Relaxed structures from a DFT study of W at the coincidence interface of Ir(111) with Si-terminated 3C-SiC(111)

They can include metastable forms and reference structures, such as a clean host or a free molecule. Learned potentials proposed many of the starting structures, and made any amorphous part.

A periodic cell (C36Ir71Si36W), relaxed in r2SCAN with the first 30 atoms held:
144
Lattice="8.1561 4.7089 0 -8.1561 4.7089 0 0 0 23.4848" pbc="T T T"
Si -2.705 1.571 20.454
Si -0.006 3.128 20.454
Si -2.704 4.687 20.454
Si 2.733 4.686 20.454
Si -5.423 6.28 20.454
Si 0.014 6.28 20.454
Si -2.725 7.837 20.454
Si 2.712 7.837 20.454
Si 0.015 9.395 20.454
C -1.805 3.129 20.968
C 3.632 3.129 20.968
C 0.914 7.838 20.968
C 0.914 1.559 21.086
C -4.524 4.698 21.055
C 0.914 4.698 21.055
C 6.351 4.698 21.055
C -1.805 6.268 21.086
C 3.632 6.268 21.086
Ir -0.452 0.756 23.014
Ir -4.537 3.143 23.014
Ir 0.901 3.143 23.014
Ir -5.864 5.487 23.014
Ir -3.17 5.465 23.014
Ir -0.427 5.487 23.014
Ir 2.267 5.465 23.014
Ir 5.011 5.487 23.014
Ir -1.818 7.852 23.014
Ir -1.805 3.129 23.057
Ir 3.632 3.129 23.057
Ir 0.914 7.838 23.057
Ir -3.172 2.336 1.743
Ir -0.436 2.343 1.744
Ir 2.263 2.336 1.743
Ir -7.249 4.709 1.745
Ir -4.525 4.698 1.677
Ir 0.91 4.698 1.676
Ir 3.625 4.709 1.745
Ir 6.348 4.698 1.68
Ir -3.152 7.05 1.746
Ir -0.454 7.043 1.745
Ir 2.284 7.051 1.748
Ir -1.812 4.709 1.751
Ir -1.804 1.541 3.92
Ir -5.879 3.918 3.942
Ir -3.167 3.914 3.945
Ir -0.447 3.916 3.942
Ir 2.266 3.913 3.943
Ir 4.991 3.91 3.941
Ir -4.533 6.269 3.92
Ir 0.923 6.267 3.921
Ir -0.45 8.618 3.941
Ir 0.91 1.558 3.972
Ir -1.808 6.264 3.974
Ir 3.635 6.267 3.971
Ir -0.457 0.781 6.162
Ir -4.516 3.127 6.165
Ir -1.803 3.136 6.204
Ir 0.926 3.129 6.166
Ir 3.632 3.126 6.205
Ir -5.886 5.476 6.163
Ir -3.153 5.479 6.189
Ir -0.458 5.467 6.177
Ir 2.267 5.493 6.16
Ir 4.994 5.472 6.164
Ir -1.793 7.844 6.163
Ir 0.916 7.837 6.202
Ir 2.265 2.34 8.389
Ir -3.163 2.361 8.39
Ir -0.45 2.36 8.394
Ir -7.241 4.71 8.388
Ir -4.511 4.699 8.375
W -1.82 4.711 8.439
Ir 0.893 4.7 8.373
Ir 3.631 4.708 8.387
Ir 6.35 4.701 8.376
Ir -3.151 7.031 8.386
Ir -0.461 7.04 8.38
Ir 2.276 7.043 8.385
Ir 0.918 1.549 10.597
Ir -1.857 1.559 10.612
Ir -5.865 3.857 10.602
Ir -3.153 3.945 10.613
Ir -0.393 3.865 10.601
Ir 2.304 3.949 10.601
Ir 5.025 3.869 10.606
Ir -1.804 6.243 10.59
Ir -4.571 6.264 10.61
Ir 0.859 6.263 10.606
Ir 3.627 6.256 10.586
Ir -0.422 8.672 10.601
Si -2.636 1.561 12.892
Si -5.467 3.199 12.887
Si -0.037 3.194 12.903
Si 5.406 3.207 12.891
Si -2.742 4.647 12.891
Si 2.683 4.635 12.885
Si -5.352 6.271 12.887
Si 0.085 6.272 12.89
Si -0.035 9.343 12.887
C 0.913 1.56 13.413
C -1.802 6.281 13.416
C 3.631 6.271 13.412
C -1.81 3.134 13.598
C 3.631 3.134 13.593
C -4.52 4.702 13.595
C 0.911 4.701 13.598
C 6.351 4.705 13.604
C 0.914 7.842 13.594
Si 0.914 1.561 15.395
Si 3.632 3.132 15.449
Si -1.804 6.274 15.394
Si 3.631 6.27 15.393
Si 0.914 7.841 15.45
Si -1.807 3.132 15.453
Si -4.522 4.701 15.453
Si 0.912 4.701 15.455
Si 6.351 4.703 15.457
C -3.621 3.122 16.05
C 1.817 3.122 16.049
C -6.341 4.707 16.048
C 4.531 4.708 16.05
C -3.609 6.274 16.048
C 1.828 6.273 16.049
C -0.89 1.566 16.051
C -0.906 4.709 16.05
C -0.9 7.833 16.051
Si -0.892 1.563 17.94
Si -3.62 3.124 17.939
Si 1.818 3.124 17.939
Si -6.34 4.705 17.939
Si -0.904 4.705 17.94
Si 4.534 4.705 17.939
Si -3.611 6.271 17.938
Si 1.826 6.271 17.939
Si -0.9 7.833 17.94
C -5.421 3.131 18.554
C 0.017 3.132 18.554
C -8.154 4.707 18.554
C -2.718 4.707 18.553
C 2.72 4.707 18.553
C -5.433 6.261 18.553
C 0.004 6.261 18.554
C 5.441 6.261 18.554
C -2.702 7.84 18.553

A periodic cell (C36Ir71Si36W), relaxed in r2SCAN with the first 30 atoms held:
144
Lattice="8.1561 4.7089 0 -8.1561 4.7089 0 0 0 23.4848" pbc="T T T"
Si -2.705 1.571 20.454
Si -0.006 3.128 20.454
Si -2.704 4.687 20.454
Si 2.733 4.686 20.454
Si -5.423 6.28 20.454
Si 0.014 6.28 20.454
Si -2.725 7.837 20.454
Si 2.712 7.837 20.454
Si 0.015 9.395 20.454
C -1.805 3.129 20.968
C 3.632 3.129 20.968
C 0.914 7.838 20.968
C 0.914 1.559 21.086
C -4.524 4.698 21.055
C 0.914 4.698 21.055
C 6.351 4.698 21.055
C -1.805 6.268 21.086
C 3.632 6.268 21.086
Ir -0.452 0.756 23.014
Ir -4.537 3.143 23.014
Ir 0.901 3.143 23.014
Ir -5.864 5.487 23.014
Ir -3.17 5.465 23.014
Ir -0.427 5.487 23.014
Ir 2.267 5.465 23.014
Ir 5.011 5.487 23.014
Ir -1.818 7.852 23.014
Ir -1.805 3.129 23.057
Ir 3.632 3.129 23.057
Ir 0.914 7.838 23.057
Ir -3.169 2.336 1.747
Ir -0.434 2.344 1.745
Ir 2.266 2.337 1.744
Ir -7.249 4.708 1.747
Ir -4.526 4.697 1.677
Ir -1.81 4.709 1.744
Ir 0.912 4.697 1.683
Ir 3.624 4.709 1.744
Ir 6.349 4.697 1.677
Ir -0.45 7.042 1.744
Ir 2.282 7.049 1.745
Ir -3.155 7.051 1.747
Ir -1.799 1.558 3.942
Ir -5.88 3.914 3.941
Ir -3.164 3.917 3.942
Ir -0.442 3.918 3.946
Ir 2.268 3.915 3.946
Ir 4.991 3.92 3.94
Ir -4.526 6.267 3.942
Ir 0.916 6.264 3.947
Ir -0.45 8.619 3.942
Ir 0.914 1.55 3.952
Ir -1.814 6.274 3.952
Ir 3.64 6.273 3.952
Ir -0.448 0.783 6.16
Ir -4.51 3.129 6.16
Ir -1.807 3.13 6.204
Ir 0.925 3.144 6.184
Ir 3.636 3.128 6.204
Ir -5.887 5.476 6.162
Ir -3.168 5.494 6.161
Ir -0.435 5.471 6.184
Ir 2.257 5.484 6.185
Ir 4.99 5.48 6.16
Ir -1.795 7.838 6.16
Ir 0.917 7.843 6.204
Ir -3.175 2.343 8.387
Ir -0.43 2.353 8.384
Ir 2.255 2.365 8.39
Ir -7.236 4.712 8.385
Ir -4.521 4.701 8.373
Ir -1.775 4.71 8.389
Ir 3.623 4.707 8.384
Ir 6.353 4.701 8.368
Ir -3.153 7.046 8.385
Ir -0.443 7.041 8.385
Ir 2.269 7.028 8.389
W 0.916 4.701 8.458
Ir -1.865 1.552 10.599
Ir 0.916 1.568 10.595
Ir -5.856 3.881 10.6
Ir -0.444 3.868 10.615
Ir 2.315 3.939 10.616
Ir 5.032 3.866 10.598
Ir -3.146 3.955 10.6
Ir -4.565 6.264 10.6
Ir -1.797 6.264 10.595
Ir 0.875 6.293 10.616
Ir 3.626 6.266 10.594
Ir -0.422 8.682 10.598
Si -2.63 1.559 12.885
Si -5.465 3.197 12.883
Si -0.008 3.192 12.897
Si 5.405 3.199 12.885
Si -2.753 4.633 12.882
Si 2.68 4.653 12.897
Si -5.352 6.264 12.882
Si 0.071 6.251 12.896
Si -0.033 9.338 12.885
C 0.919 1.552 13.417
C -1.813 6.267 13.417
C 3.636 6.276 13.418
C -1.797 3.131 13.584
C 3.627 3.135 13.584
C -4.523 4.698 13.596
C 0.914 4.698 13.61
C 6.351 4.698 13.597
C 0.912 7.83 13.584
Si 0.915 1.556 15.394
Si -1.801 3.13 15.446
Si 3.63 3.131 15.446
Si -1.808 6.269 15.394
Si 3.635 6.271 15.395
Si 0.914 7.834 15.446
Si -4.523 4.698 15.451
Si 0.914 4.698 15.462
Si 6.351 4.698 15.452
C -0.889 1.562 16.047
C -3.616 3.122 16.047
C 1.818 3.119 16.05
C -6.342 4.701 16.047
C 4.532 4.705 16.047
C -3.611 6.272 16.046
C 1.83 6.271 16.05
C -0.901 7.829 16.047
C -0.906 4.706 16.05
Si -0.892 1.561 17.938
Si -3.618 3.123 17.938
Si 1.818 3.122 17.94
Si -6.341 4.702 17.938
Si -0.904 4.703 17.94
Si 4.534 4.703 17.938
Si -3.612 6.271 17.938
Si 1.827 6.27 17.94
Si -0.9 7.831 17.938
C -5.42 3.13 18.553
C 0.016 3.13 18.553
C -2.717 4.707 18.553
C 2.72 4.706 18.553
C -5.434 6.258 18.553
C 0.004 6.26 18.553
C 5.442 6.259 18.552
C -2.702 7.839 18.552
C 0.002 9.415 18.552

A periodic cell (C36Ir71Si36W), relaxed in r2SCAN with the first 30 atoms held:
144
Lattice="8.1561 4.7089 0 -8.1561 4.7089 0 0 0 23.4848" pbc="T T T"
Si -2.705 1.571 20.454
Si -0.006 3.128 20.454
Si -2.704 4.687 20.454
Si 2.733 4.686 20.454
Si -5.423 6.28 20.454
Si 0.014 6.28 20.454
Si -2.725 7.837 20.454
Si 2.712 7.837 20.454
Si 0.015 9.395 20.454
C -1.805 3.129 20.968
C 3.632 3.129 20.968
C 0.914 7.838 20.968
C 0.914 1.559 21.086
C -4.524 4.698 21.055
C 0.914 4.698 21.055
C 6.351 4.698 21.055
C -1.805 6.268 21.086
C 3.632 6.268 21.086
Ir -0.452 0.756 23.014
Ir -4.537 3.143 23.014
Ir 0.901 3.143 23.014
Ir -5.864 5.487 23.014
Ir -3.17 5.465 23.014
Ir -0.427 5.487 23.014
Ir 2.267 5.465 23.014
Ir 5.011 5.487 23.014
Ir -1.818 7.852 23.014
Ir -1.805 3.129 23.057
Ir 3.632 3.129 23.057
Ir 0.914 7.838 23.057
Ir -3.17 2.335 1.744
Ir -0.433 2.341 1.748
Ir 2.265 2.334 1.747
Ir -7.249 4.712 1.747
Ir -4.521 4.695 1.685
Ir -1.811 4.71 1.745
Ir 0.912 4.702 1.685
Ir 3.626 4.71 1.744
Ir 6.345 4.695 1.686
Ir -0.452 7.045 1.744
Ir -3.154 7.05 1.746
Ir 2.284 7.051 1.744
Ir -1.8 1.558 3.939
Ir -5.883 3.92 3.938
Ir -3.17 3.915 3.942
Ir -0.442 3.914 3.937
Ir 2.269 3.911 3.939
Ir 4.996 3.919 3.941
Ir -4.525 6.266 3.938
Ir 0.916 6.263 3.942
Ir -0.447 8.626 3.938
Ir 0.914 1.56 3.984
Ir -1.805 6.268 3.969
Ir 3.632 6.269 3.967
Ir -0.449 0.784 6.179
Ir -4.52 3.133 6.163
Ir -1.819 3.138 6.172
Ir 0.925 3.128 6.179
Ir 3.647 3.139 6.173
Ir -5.887 5.477 6.179
Ir -3.174 5.497 6.166
Ir -0.45 5.469 6.165
Ir 2.269 5.485 6.164
Ir 4.995 5.481 6.165
Ir -1.788 7.841 6.166
Ir 0.915 7.821 6.172
Ir -3.168 2.349 8.388
Ir -0.423 2.33 8.435
Ir 2.25 2.334 8.436
Ir -7.236 4.726 8.434
Ir -4.516 4.697 8.377
Ir -1.795 4.7 8.394
Ir 0.915 4.707 8.377
Ir 3.64 4.702 8.387
Ir 6.348 4.697 8.377
Ir -3.167 7.048 8.395
Ir 2.274 7.048 8.387
Ir -0.448 7.061 8.395
Ir -1.859 1.55 10.6
W 0.914 1.56 10.638
Ir -5.843 3.871 10.598
Ir -0.405 3.868 10.6
Ir 5.018 3.871 10.604
Ir -3.136 3.96 10.605
Ir 2.292 3.971 10.599
Ir -4.582 6.256 10.601
Ir -1.804 6.271 10.599
Ir 0.864 6.269 10.606
Ir 3.634 6.269 10.605
Ir -0.422 8.681 10.6
Si -2.634 1.557 12.885
Si -5.465 3.197 12.885
Si -0.043 3.223 12.886
Si 5.409 3.196 12.885
Si -2.75 4.634 12.886
Si 2.686 4.634 12.885
Si -5.323 6.266 12.886
Si 0.085 6.267 12.885
Si -0.047 9.318 12.886
C 0.914 1.56 13.336
C -1.804 6.268 13.414
C 3.633 6.269 13.417
C -1.807 3.13 13.595
C 3.635 3.131 13.594
C -4.52 4.697 13.603
C 0.914 4.702 13.603
C 6.349 4.697 13.602
C 0.915 7.836 13.594
Si 0.914 1.56 15.372
Si -1.806 3.131 15.448
Si 3.636 3.13 15.448
Si -1.804 6.268 15.394
Si 3.633 6.268 15.393
Si 0.913 7.835 15.448
Si -4.52 4.698 15.455
Si 0.913 4.701 15.454
Si 6.35 4.696 15.454
C -0.886 1.562 16.037
C 1.816 3.117 16.037
C -6.344 4.708 16.037
C -0.905 4.705 16.05
C -3.608 6.271 16.049
C -0.901 7.829 16.049
C -3.619 3.12 16.05
C 4.532 4.705 16.05
C 1.829 6.271 16.05
Si -0.889 1.561 17.934
Si -3.619 3.123 17.939
Si 1.817 3.12 17.934
Si -6.342 4.706 17.934
Si -0.903 4.704 17.939
Si 4.534 4.703 17.939
Si -3.61 6.27 17.939
Si 1.826 6.27 17.939
Si -0.901 7.831 17.939
C -5.422 3.132 18.55
C 0.017 3.13 18.551
C -2.717 4.706 18.553
C 2.719 4.704 18.55
C -5.434 6.259 18.551
C 0.004 6.26 18.553
C 5.443 6.259 18.551
C -2.702 7.839 18.553
C 0.002 9.415 18.551

A periodic cell (C36Ir71Si36W), relaxed in r2SCAN with the first 30 atoms held:
144
Lattice="8.1561 4.7089 0 -8.1561 4.7089 0 0 0 23.4848" pbc="T T T"
Si -2.705 1.571 20.454
Si -0.006 3.128 20.454
Si -2.704 4.687 20.454
Si 2.733 4.686 20.454
Si -5.423 6.28 20.454
Si 0.014 6.28 20.454
Si -2.725 7.837 20.454
Si 2.712 7.837 20.454
Si 0.015 9.395 20.454
C -1.805 3.129 20.968
C 3.632 3.129 20.968
C 0.914 7.838 20.968
C 0.914 1.559 21.086
C -4.524 4.698 21.055
C 0.914 4.698 21.055
C 6.351 4.698 21.055
C -1.805 6.268 21.086
C 3.632 6.268 21.086
Ir -0.452 0.756 23.014
Ir -4.537 3.143 23.014
Ir 0.901 3.143 23.014
Ir -5.864 5.487 23.014
Ir -3.17 5.465 23.014
Ir -0.427 5.487 23.014
Ir 2.267 5.465 23.014
Ir 5.011 5.487 23.014
Ir -1.818 7.852 23.014
Ir -1.805 3.129 23.057
Ir 3.632 3.129 23.057
Ir 0.914 7.838 23.057
Ir -3.175 2.339 1.744
Ir -0.438 2.348 1.747
Ir 2.264 2.34 1.744
Ir -7.251 4.715 1.741
Ir -4.528 4.701 1.675
Ir -1.814 4.715 1.744
Ir 0.909 4.702 1.677
Ir 3.623 4.715 1.742
Ir 6.347 4.701 1.673
Ir -3.158 7.055 1.743
Ir -0.455 7.052 1.747
Ir 2.281 7.055 1.742
Ir -1.807 1.567 3.934
Ir -5.886 3.928 3.931
Ir -3.172 3.926 3.934
Ir -0.448 3.927 3.94
Ir 2.265 3.924 3.935
Ir 4.989 3.927 3.932
Ir -4.529 6.276 3.936
Ir 0.911 6.275 3.936
Ir -0.454 8.631 3.931
Ir 0.909 1.571 3.966
Ir -1.811 6.278 3.962
Ir 3.631 6.28 3.962
Ir -0.459 0.778 6.135
Ir -3.188 5.511 6.142
Ir 2.272 5.511 6.135
Ir -4.52 3.15 6.157
Ir -1.81 3.139 6.193
Ir 0.915 3.145 6.166
Ir 3.622 3.147 6.197
Ir -5.899 5.489 6.16
Ir -0.454 5.49 6.157
Ir 4.989 5.491 6.158
Ir -1.803 7.85 6.155
Ir 0.91 7.849 6.196
Ir -3.193 2.363 8.381
Ir -0.444 2.381 8.419
Ir 2.264 2.358 8.385
Ir -7.252 4.728 8.392
Ir -4.534 4.726 8.372
Ir -1.81 4.726 8.384
Ir 0.895 4.719 8.388
Ir 3.631 4.737 8.377
Ir 6.349 4.719 8.367
Ir -3.178 7.068 8.38
Ir -0.462 7.088 8.382
Ir 2.271 7.065 8.385
W -0.44 3.92 10.526
Ir -1.88 1.582 10.586
Ir 0.879 1.628 10.595
Ir -5.862 3.89 10.609
Ir 5.007 3.897 10.616
Ir -3.129 3.976 10.605
Ir 2.293 3.971 10.584
Ir -4.584 6.28 10.611
Ir -1.817 6.3 10.571
Ir 0.834 6.283 10.598
Ir 3.618 6.293 10.584
Ir -0.423 8.692 10.608
Si -2.624 1.537 12.886
Si 0.016 3.116 12.947
Si -5.455 3.176 12.887
Si 5.417 3.179 12.889
Si -2.733 4.613 12.897
Si 2.699 4.612 12.884
Si -5.339 6.237 12.901
Si 0.09 6.242 12.894
Si -0.015 9.316 12.9
C -1.796 6.249 13.426
C 3.643 6.249 13.416
C 0.944 1.506 13.47
C -1.788 3.102 13.599
C 3.642 3.108 13.595
C -4.505 4.672 13.605
C 0.928 4.671 13.601
C 6.363 4.68 13.601
C 0.926 7.81 13.597
Si 0.929 1.531 15.417
Si -1.798 6.255 15.399
Si 3.641 6.252 15.393
Si -1.793 3.112 15.457
Si 3.64 3.114 15.452
Si -4.513 4.68 15.46
Si 0.921 4.68 15.46
Si 6.36 4.684 15.457
Si 0.923 7.819 15.454
C -0.881 1.545 16.058
C -3.609 3.103 16.053
C 1.827 3.104 16.057
C -6.33 4.681 16.063
C -0.897 4.691 16.053
C 4.54 4.691 16.051
C -3.602 6.256 16.053
C 1.837 6.253 16.052
C -0.893 7.815 16.053
Si -0.888 1.551 17.944
Si -3.613 3.112 17.942
Si 1.824 3.114 17.944
Si -6.334 4.69 17.946
Si -0.899 4.694 17.942
Si 4.539 4.694 17.94
Si -3.607 6.261 17.941
Si 1.831 6.259 17.941
Si -0.896 7.823 17.941
C 0.021 3.122 18.556
C -2.713 4.698 18.555
C 2.725 4.698 18.556
C -5.429 6.25 18.556
C 0.008 6.251 18.555
C 5.445 6.25 18.556
C -2.698 7.831 18.555
C 2.741 7.828 18.557
C 0.007 9.406 18.556

A slab (C36Ir71Si36W, net moment 8.7 μB), relaxed in r2SCAN with the first 30 atoms held:
144
Lattice="8.1561 4.7089 0 -8.1561 4.7089 0 0 0 34.1" pbc="T T F"
Si -2.704 1.57 14.015
Si -0.006 3.127 14.015
Si -2.704 4.686 14.015
Si 2.734 4.686 14.015
Si -5.423 6.279 14.015
Si 0.014 6.279 14.015
Si -2.725 7.836 14.015
Si 2.713 7.836 14.015
Si 0.015 9.395 14.015
C -1.805 3.128 14.529
C 3.633 3.128 14.529
C 0.914 7.837 14.529
C 0.914 1.558 14.646
C -4.523 4.697 14.616
C 0.914 4.697 14.616
C 6.351 4.697 14.616
C -1.805 6.267 14.646
C 3.633 6.267 14.646
Ir -0.451 0.755 16.574
Ir -4.536 3.142 16.574
Ir -1.805 3.128 16.617
Ir 0.901 3.142 16.574
Ir 3.633 3.128 16.617
Ir -5.864 5.487 16.574
Ir -3.17 5.464 16.574
Ir -0.426 5.486 16.574
Ir 2.267 5.464 16.574
Ir 5.011 5.486 16.574
Ir 0.914 7.837 16.617
Ir -1.818 7.851 16.574
Si 0.009 3.128 6.495
Si -2.711 4.698 6.495
Si 2.726 4.698 6.495
Si -5.43 6.267 6.495
Si 0.008 6.267 6.495
Si 5.445 6.267 6.495
Si -2.71 7.837 6.496
Si 2.727 7.837 6.495
Si 0.008 9.407 6.495
C 0.914 1.558 7.086
C -1.804 3.128 7.082
C 3.633 3.128 7.082
C -4.523 4.698 7.086
C 0.914 4.698 7.086
C 6.352 4.698 7.086
C -1.804 6.267 7.086
C 3.633 6.267 7.086
C 0.914 7.837 7.082
Si 0.914 1.558 8.993
Si -1.805 3.128 8.989
Si 3.633 3.128 8.989
Si -4.523 4.698 8.993
Si 0.914 4.698 8.993
Si 6.352 4.698 8.993
Si -1.804 6.267 8.993
Si 3.633 6.267 8.993
Si 0.914 7.837 8.989
C -0.9 1.561 9.597
C -3.614 3.128 9.597
C 1.823 3.128 9.597
C -6.337 4.695 9.597
C -0.899 4.695 9.598
C 4.538 4.695 9.597
C -3.619 6.269 9.597
C 1.819 6.269 9.597
C -0.895 7.837 9.597
Si -0.899 1.56 11.499
Si -3.615 3.128 11.499
Si 1.823 3.128 11.499
Si -6.336 4.696 11.499
Si -0.899 4.696 11.499
Si 4.538 4.696 11.499
Si -3.618 6.269 11.499
Si 1.819 6.269 11.499
Si -0.896 7.837 11.499
C 0.019 3.127 12.104
C -8.152 4.707 12.104
C -2.715 4.707 12.104
C 2.723 4.707 12.104
C -5.435 6.259 12.104
C 0.002 6.259 12.104
C 5.439 6.259 12.104
C -2.701 7.836 12.104
C 2.737 7.836 12.104
Ir -4.526 4.697 18.723
Ir 0.91 4.697 18.724
Ir 6.348 4.699 18.727
Ir -3.176 2.336 18.788
Ir -0.433 2.341 18.79
Ir 2.263 2.334 18.792
Ir -7.249 4.71 18.791
Ir -1.812 4.71 18.796
Ir 3.626 4.711 18.791
Ir -3.151 7.047 18.789
Ir -0.457 7.043 18.788
Ir 2.284 7.048 18.794
Ir -1.806 1.543 20.964
Ir 0.911 1.56 21.022
Ir -5.88 3.914 20.988
Ir -3.163 3.915 20.989
Ir -0.447 3.915 20.988
Ir 2.27 3.913 20.988
Ir 4.994 3.912 20.987
Ir -4.534 6.271 20.967
Ir -1.806 6.266 21.022
Ir 0.921 6.271 20.967
Ir 3.634 6.269 21.022
Ir -0.447 8.621 20.988
Ir -0.449 0.776 23.227
Ir -4.522 3.13 23.225
Ir -1.805 3.141 23.237
Ir 0.915 3.131 23.225
Ir 3.632 3.128 23.232
Ir -5.883 5.483 23.228
Ir -3.156 5.48 23.23
Ir -0.457 5.478 23.232
Ir 2.271 5.485 23.228
Ir 4.992 5.483 23.227
Ir -1.803 7.839 23.224
Ir 0.915 7.837 23.232
Ir 2.273 2.346 25.428
Ir -3.15 2.367 25.436
Ir -0.459 2.368 25.436
Ir -7.244 4.7 25.425
Ir -4.497 4.701 25.43
Ir 0.888 4.699 25.43
Ir 3.633 4.698 25.425
Ir 6.352 4.698 25.424
Ir -3.151 7.03 25.436
Ir -0.458 7.032 25.435
Ir 2.273 7.054 25.431
W -1.804 4.696 25.504
Ir 0.925 1.548 27.593
Ir -1.807 1.557 27.61
Ir -5.896 3.912 27.593
Ir -3.149 3.924 27.622
Ir -0.46 3.926 27.622
Ir 2.288 3.912 27.593
Ir 4.988 3.93 27.591
Ir -4.527 6.269 27.609
Ir -1.804 6.252 27.624
Ir 0.913 6.269 27.61
Ir 3.623 6.259 27.594
Ir -0.442 8.64 27.593

A slab (C36Ir72Si36W, net moment 1.2 μB), relaxed in r2SCAN with the first 30 atoms held:
145
Lattice="8.1561 4.7089 0 -8.1561 4.7089 0 0 0 34.1" pbc="T T F"
Si -2.704 1.57 14.015
Si -0.006 3.127 14.015
Si -2.704 4.686 14.015
Si 2.734 4.686 14.015
Si -5.423 6.279 14.015
Si 0.014 6.279 14.015
Si -2.725 7.836 14.015
Si 2.713 7.836 14.015
Si 0.015 9.395 14.015
C -1.805 3.128 14.529
C 3.633 3.128 14.529
C 0.914 7.837 14.529
C 0.914 1.558 14.646
C -4.523 4.697 14.616
C 0.914 4.697 14.616
C 6.351 4.697 14.616
C -1.805 6.267 14.646
C 3.633 6.267 14.646
Ir -0.451 0.755 16.574
Ir -4.536 3.142 16.574
Ir -1.805 3.128 16.617
Ir 0.901 3.142 16.574
Ir 3.633 3.128 16.617
Ir -5.864 5.487 16.574
Ir -3.17 5.464 16.574
Ir -0.426 5.486 16.574
Ir 2.267 5.464 16.574
Ir 5.011 5.486 16.574
Ir 0.914 7.837 16.617
Ir -1.818 7.851 16.574
W -1.81 3.137 4.809
Si -2.705 1.572 6.495
Si -5.409 3.125 6.479
Si -0.008 3.13 6.495
Si -8.155 4.708 6.482
Si -2.707 4.69 6.495
Si 2.727 4.697 6.495
Si 0 6.248 6.479
Si -5.428 6.271 6.496
Si -2.716 7.837 6.496
C 0.915 7.834 7.043
C 0.914 1.563 7.074
C 3.632 3.129 7.086
C -4.52 4.702 7.081
C 0.916 4.69 7.082
C 6.347 4.7 7.074
C -1.811 6.267 7.081
C 3.638 6.262 7.083
C -1.806 3.13 7.187
Si 0.912 1.559 8.989
Si -1.805 3.129 9.027
Si 3.632 3.128 8.992
Si -4.522 4.698 8.992
Si 0.913 4.695 8.993
Si 6.351 4.7 8.988
Si -1.806 6.266 8.992
Si 3.635 6.267 8.993
Si 0.914 7.836 8.967
C -0.898 1.556 9.609
C -3.62 3.129 9.611
C 1.822 3.127 9.598
C -6.338 4.694 9.586
C -0.897 4.7 9.611
C 4.539 4.695 9.598
C -3.619 6.269 9.598
C 1.818 6.27 9.588
C -0.895 7.838 9.586
Si -0.898 1.556 11.505
Si -3.62 3.128 11.506
Si 1.821 3.128 11.5
Si -6.338 4.694 11.495
Si -0.897 4.699 11.506
Si 4.539 4.696 11.5
Si -3.618 6.268 11.5
Si 1.818 6.27 11.495
Si -0.895 7.837 11.495
C 0.018 3.126 12.107
C -2.715 4.708 12.107
C 2.722 4.708 12.102
C -5.436 6.258 12.102
C 0.003 6.262 12.105
C 5.439 6.259 12.107
C -2.7 7.835 12.102
C 2.733 7.836 12.105
C 0.005 9.414 12.105
Ir -4.527 4.696 18.726
Ir 0.911 4.696 18.726
Ir 6.348 4.696 18.726
Ir -3.174 2.333 18.791
Ir -0.434 2.338 18.792
Ir 2.263 2.333 18.791
Ir -7.248 4.71 18.792
Ir -1.811 4.71 18.791
Ir 3.626 4.71 18.791
Ir -3.153 7.047 18.792
Ir -0.455 7.042 18.791
Ir 2.284 7.047 18.792
Ir -1.805 1.557 20.985
Ir 0.914 1.557 21.019
Ir -5.88 3.913 20.984
Ir -3.165 3.913 20.985
Ir -0.443 3.913 20.984
Ir 2.273 3.913 20.985
Ir 4.995 3.913 20.984
Ir -4.523 6.266 20.984
Ir -1.805 6.266 21.019
Ir 0.914 6.266 20.984
Ir 3.633 6.266 21.019
Ir -0.446 8.622 20.985
Ir -0.447 0.774 23.223
Ir -4.521 3.127 23.223
Ir -1.804 3.127 23.227
Ir 0.916 3.127 23.223
Ir 3.633 3.127 23.227
Ir -5.883 5.48 23.223
Ir -3.166 5.483 23.223
Ir -0.445 5.48 23.223
Ir 2.272 5.483 23.223
Ir 4.992 5.48 23.223
Ir -1.802 7.836 23.223
Ir 0.914 7.836 23.227
Ir -3.163 2.342 25.433
Ir -0.445 2.343 25.433
Ir 2.275 2.342 25.433
Ir -7.242 4.697 25.433
Ir -4.523 4.697 25.428
Ir -1.804 4.697 25.433
Ir 0.915 4.697 25.428
Ir 3.633 4.697 25.433
Ir 6.352 4.697 25.428
Ir -3.163 7.052 25.433
Ir -0.444 7.051 25.433
Ir 2.274 7.052 25.433
Ir -1.805 1.557 27.603
Ir 0.915 1.558 27.603
Ir -5.88 3.912 27.602
Ir -3.163 3.913 27.602
Ir -0.443 3.912 27.602
Ir 2.274 3.913 27.602
Ir 4.995 3.912 27.602
Ir -4.523 6.266 27.603
Ir -1.803 6.267 27.603
Ir 0.914 6.266 27.603
Ir 3.634 6.267 27.603
Ir -0.444 8.622 27.602
